LaAlO$_3$ with an amorphous structure, reaction Al-O + H2 → Al-H + H-O of one molecule with one Al-O bond, at one 1.71 Å bond picked for a low product, with the attacked Al bonded to 4 O, and the leaving O to 1 Al and 2 La at angles of 128° and 130° to the bond, before the molecule comes / r²SCAN+rVV10 (remark: a learned potential made the glass) / Bader charge on the attacked Al atom 2.46 e / net Bader charge on the departing O -1.54 e
subsurface interstitial P under the Pt(111) surface, 2.1 P atoms/nm², most stable site up to 2.15 Å deep / rev-vdW-DF2 / vibrational wavenumber of P in the frozen host (lowest of its three modes) 357 cm⁻¹ / middle of the three vibrational frequencies of P (host atoms fixed) 358 cm⁻¹ / frozen-host frequency of the hardest of the three vibrational modes of the phosphorus atom 433 cm⁻¹
w-AlN, Ru substitutional on Al ($\mathrm{Ru_{Al}}$), charge 0, spin 1/2, about C1 symmetry, nucleus: N with 3 Al at 1.84 to 1.88 Å and 1 Ru at 2.02 Å, 2.02 Å from the atom with the most spin, the lower in isotropic coupling's size of 2 such / HSE / atomic p spin population ρ$_p$ (PAW sphere) 0.031 electrons
ordered Hf$_{0.5}$Zr$_{0.5}$O$_2$ (Pc), pair made of an Y substitutional on Zr and a Ti substitutional on Hf ($\mathrm{Y_{Zr}}$–$\mathrm{Ti_{Hf}}$), polar orthorhombic phase, Hf and Zr in alternate (001) planes, charge 0, spin 1/2, about C1 symmetry, nucleus: Y with 8 O at 2.16 to 3.02 Å, part of the defect, 2.38 Å from the atom with the most spin / r²SCAN on HSE06 geometries (remark: a lower, rearranged state exists) / Voronoi spin population of the atom -0.001 electrons
anatase TiO$_2$ (I4$_1$/amd), Co substitutional on Ti ($\mathrm{Co_{Ti}}$), net spin 3 μB at charge +2 and 2 μB at charge +1, in a metastable form at charge +2 / HSE (remark: the same atoms are lower as another defect; the host itself traps this carrier about as well) / ε(1+/2+) − E$_v$ 0.60 eV / E$_c$ − ε(1+/2+) 3.08 eV
the reaction SiH3N(CH3)2* → SiH2N(CH3)2* + H* on Ni/Si-terminated NiSi(111) precovered with 1.9 acac per nm², 1.54 nm² cell, acac: acetylacetonate / RPBE//rev-vdW-DF2 (remark: the saddle has no imaginary mode on a rigid slab) / TS energy vs. gas-phase reactant 0.97 eV
hexagonal La2O3 (P-3m1), Y on La's site next to a vacancy of O, charge -1, spin 1/2, on the O site with 6 La at a mean 2.73 Å, about C1 symmetry, nucleus: La with 7 O at 2.31 to 2.76 Å, 3.96 Å from the atom with the most spin / DD-PBE0 on HSE06 geometries (remark: this charge is never the stable one; the defect's images may have set the spin's place; the isotropic part lacks core polarization) / ¹³⁹La isotropic hyperfine coupling constant 15.9 MHz / anisotropic ¹³⁹La hyperfine coupling constant b (A∥ = a + 2b) 0.29 MHz
monoclinic HfO$_2$ (P2$_1$/c), Ir substitutional on Hf ($\mathrm{Ir_{Hf}}$), charge -2, spin 1/2, about C1 symmetry, nucleus: Hf with 7 O at 2.04 to 2.30 Å, 3.59 Å from the atom with the most spin / HSE (remark: hardly checked against measurements for such a metal; this charge is never the stable one; the isotropic part lacks core polarization) / hafnium-177 hyperfine interaction tensor eigenvalue closest to zero 17.3 MHz / ¹⁷⁷Hf A-tensor eigenvalue of intermediate magnitude 17.3 MHz / ¹⁷⁷Hf A-tensor eigenvalue of largest magnitude 21.1 MHz
second transition state in the aqueous cleavage of the Si-C bond of SiH-CH2 at a corner of the cage Si4(CH2)6, whose other corners bear H (a cluster model of SiC) by HF, 3 further explicit waters, etchant at 1 mol/L, direct path with no adduct; at this point: Si-F forms and Si-C breaks / B3LYP-D4/C-PCM / length of the Si–C bond to the leaving group 2.702 Å / modulus of the imaginary frequency ω$_i$ 113 cm⁻¹ / forming Si–F bond distance 2.636 Å / ∠(forming bond, bond to LG) 70 deg
(32$\bar{5}$1)-twin boundary in A3-structured Zr / r²SCAN (remark: not checked against measurements; r2SCAN puts another bulk phase lower; may depend on the cell's size) / reversible work of separation into plain, relaxed crystal faces 2.94 J/m^2
insertion SiH$_2$I$_2$(g) + GeH$_2$(g) → GeH$_2$ISiH$_2$I(g) / PW6B95-D3(BJ)//ωB97X-D3(BJ) / heat of reaction ΔH at 298 K -180.8 kJ mol⁻¹
N-incorporated SiO$_2$ on 4H-SiC(11$\bar{2}$0), C atom (bonded to 1 H at 1.11 Å and 3 Si at 1.92 to 1.93 Å; bonded to the added H; 2.3 Å into the 4H-SiC from the interface) at interstitial H (charge +1; 3.3 Å into the 4H-SiC from the interface) in a stack / r²SCAN ΔSCF on HSE06 geometries (remark: atoms' shifts narrowly missed their lab check; one small model of the interface) / change in the same atom's C 1s binding energy on introducing the defect 1.67 eV
zinc-blende InP (F$\bar{4}$3m), pair made of a H interstitial defect and a vacant In site ($\mathrm{H_{i}}$–$\mathrm{Va_{In}}$), charge -1, spin 1/2, about Cs symmetry, nucleus: P with 3 In at 2.51 to 2.53 Å, 4.04 Å from the atom with the most spin, mean of 2 alike / r²SCAN on HSE06 geometries (remark: the isotropic part lacks core polarization) / isotropic ³¹P hyperfine coupling constant 68.1 MHz / ³¹P anisotropic hyperfine coupling constant b (A∥ = a + 2b) 8.55 MHz
a free-standing (-111) film of 6 cation layers cut from monoclinic (P21/c) Hf0.5Zr0.5O2, Hf and Zr in alternate planes, bare, doped with 1 Ta for Hf and 1 N for O per 44 Å² cell, dopants in the outermost cation layer / PBEsol on r²SCAN+rVV10 geometries (remark: not checked against measurements) / Ta incorporation energy (source: monoclinic TaON, sink: monoclinic HfO$_2$) 0.065 eV per Ta / change in E$_{vac}$(dopant side) − E$_{vac}$(far side) due to doping -0.23 eV
Al$_2$Pt (Fm$\bar{3}$m), Os substitutional on Al ($\mathrm{Os_{Al}}$), rich limits set by the pure elements or spontaneous vacancies, ignoring other compounds / PBEsol on r²SCAN geometries (remark: not checked against measurements) / heat of solution of bulk osmium at the Pt-rich limit 1.47 eV / heat of solution of bulk osmium at the Al-rich limit 2.77 eV
N_O near the a-HfO$_2$/a-InGaZn$_4$O$_7$ interface, 6.5 Å into the amorphous InGaZn4O7 from interface 2, at a site bonded to 1 Ga + 1 In + 2 Zn / HISS (remark: one site in one model; a metastable level in HSE06; the glass itself may hold the carrier; includes a wider rearrangement of the stack; not converged with the cell's size; the same calculation in HSE06 missed its lab check) / Fermi level above the amorphous InGaZn$_4$O$_7$ VBM at which charge states +2 and +1 have equal formation energy 2.62 eV